Q: What does PET-OMAD-S (machine-learned potential) give for ordered Ba$_{0.5}$Ca$_{0.5}$BiSb in Cm?
A: The G$_{Hill}$ is 14.57 GPa and the Young's modulus (Voigt–Reuss–Hill average) is 37.80 GPa.

Task: estimate the GGA-PBE result for InGa$_2$As$_3$ in P6$_3$mc.
Answer: G$_{Hill}$ 32.26 GPa, Young's modulus (Voigt–Reuss–Hill average) 80.85 GPa, C$_{11}$ 99.25 GPa, C$_{12}$ 35.83 GPa, C$_{13}$ 24.75 GPa and C$_{33}$ 122.8 GPa

Q: What does SevenNet-l3i5 (machine-learned potential) give for SrTiI$_2$ in P$\bar{3}$m1?
A: The G$_{Hill}$ is 10.17 GPa, the Young's modulus (Voigt–Reuss–Hill average) is 26.97 GPa, the C$_{11}$ is 29.72 GPa, the C$_{12}$ is 17.55 GPa, the C$_{13}$ is 26.40 GPa and the C$_{33}$ is 54.41 GPa.

Q: What does MACE-MPA-0 (machine-learned potential) give for Cu2InGaO4 in P-3m1?
A: The G$_{Hill}$ is 43.81 GPa, the Young's modulus (Voigt–Reuss–Hill average) is 118.1 GPa, the C$_{11}$ is 176.9 GPa, the C$_{12}$ is 83.61 GPa, the C$_{13}$ is 87.25 GPa and the C$_{33}$ is 336.9 GPa.

Task: estimate the SevenNet-0 (machine-learned potential) result for MgAg in R-3m.
Answer: G$_{Hill}$ 17.05 GPa, Young's modulus (Voigt–Reuss–Hill average) 46.29 GPa, total-energy difference E − E_P3m1 -58.46 meV per atom, Poisson's ratio from the Hill-averaged bulk and shear moduli 0.357, aggregate compressional wave velocity V$_P$ 3.651 km s⁻¹ and transverse elastic wave velocity in the polycrystal 1.720 km s⁻¹

Task: estimate the MACE-MPA-0 (machine-learned potential) result for ordered Cd$_{0.5}$Zn$_{0.5}$S in I$\bar{4}$2d.
Answer: G$_{Hill}$ 23.32 GPa, Young's modulus (Voigt–Reuss–Hill average) 61.86 GPa, C$_{11}$ 78.80 GPa, C$_{12}$ 50.82 GPa, C$_{13}$ 50.19 GPa and C$_{33}$ 74.65 GPa

Task: estimate the MACE-MPA-0 (machine-learned potential) result for Mg2CdZnO4 in P4/mmm.
Answer: G$_{Hill}$ 68.67 GPa, Young's modulus (Voigt–Reuss–Hill average) 178.0 GPa, C$_{11}$ 221.7 GPa, C$_{12}$ 110.4 GPa, C$_{13}$ 108.0 GPa and C$_{33}$ 215.3 GPa

Q: What does PET-OMat-S (machine-learned potential) give for TiTaMo$_2$ in P4/mmm?
A: The G$_{Hill}$ is 20.97 GPa, the Young's modulus (Voigt–Reuss–Hill average) is 60.66 GPa, the C$_{11}$ is 268.9 GPa, the C$_{12}$ is 148.2 GPa, the C$_{13}$ is 147.8 GPa and the C$_{33}$ is 264.4 GPa.

Q: What does DFT-LDA give for AlBNSb in P$\bar{6}$m2 (remark: doubtful)?
A: The G$_{Hill}$ is 43.21 GPa, the Young's modulus (Voigt–Reuss–Hill average) is 108.0 GPa, the C$_{11}$ is 343.8 GPa, the C$_{12}$ is 138.7 GPa, the C$_{13}$ is 9.44 GPa and the C$_{33}$ is 30.46 GPa.

Task: estimate the PET-MAD-S 1.6 (machine-learned potential) result for CaGe$_6$N$_8$ in Imm2.
Answer: G$_{Hill}$ 59.67 GPa, Young's modulus (Voigt–Reuss–Hill average) 146.3 GPa, Poisson's ratio from the Hill-averaged bulk and shear moduli 0.226, aggregate compressional wave velocity V$_P$ 5.958 km s⁻¹, transverse elastic wave velocity in the polycrystal 3.544 km s⁻¹ and Debye temperature derived from elastic moduli 488.2 K

Q: What does PET-OMat-S (machine-learned potential) give for Sc$_4$Al$_3$Ru in Im$\bar{3}$m?
A: The G$_{Hill}$ is 58.13 GPa, the Young's modulus (Voigt–Reuss–Hill average) is 144.4 GPa, the C$_{11}$ is 128.5 GPa, the C$_{12}$ is 75.48 GPa, the C$_{44}$ is 97.66 GPa and the Poisson's ratio from the Hill-averaged bulk and shear moduli is 0.242.

Q: What does DFT-LDA give for InGaS$_3$ in R32?
A: The G$_{Hill}$ is 29.36 GPa, the Young's modulus (Voigt–Reuss–Hill average) is 79.59 GPa, the C$_{11}$ is 146.7 GPa, the C$_{12}$ is 83.99 GPa and the C$_{13}$ is 57.69 GPa.

Q: What does EAM (force field) give for CoCu$_2$Al$_2$ in R3m?
A: The G$_{Hill}$ is 29.68 GPa, the Young's modulus (Voigt–Reuss–Hill average) is 79.78 GPa, the C$_{11}$ is 124.9 GPa, the C$_{12}$ is 60.50 GPa, the C$_{13}$ is 59.19 GPa and the C$_{33}$ is 165.2 GPa.

Task: estimate the SevenNet-0 (machine-learned potential) result for BaPbGe$_2$O$_6$ in P4/mmm.
Answer: G$_{Hill}$ 86.88 GPa, Young's modulus (Voigt–Reuss–Hill average) 217.8 GPa, Poisson's ratio from the Hill-averaged bulk and shear moduli 0.254, aggregate compressional wave velocity V$_P$ 5.759 km s⁻¹, transverse elastic wave velocity in the polycrystal 3.308 km s⁻¹ and Debye temperature derived from elastic moduli 474.5 K

Task: estimate the Stillinger-Weber (force field) result for Cd2HgZn3Se6 in P3m1.
Answer: G$_{Hill}$ 27.33 GPa, Young's modulus (Voigt–Reuss–Hill average) 71.16 GPa, C$_{11}$ 108.1 GPa, C$_{12}$ 44.50 GPa, C$_{13}$ 35.92 GPa and C$_{33}$ 92.70 GPa

Task: estimate the GGA-PBEsol result for L12 TiNi$_3$.
Answer: G$_{Hill}$ 110.2 GPa, Young's modulus (Voigt–Reuss–Hill average) 283.1 GPa, C$_{11}$ 327.0 GPa, C$_{12}$ 163.7 GPa, C$_{44}$ 134.8 GPa and Poisson's ratio from the Hill-averaged bulk and shear moduli 0.284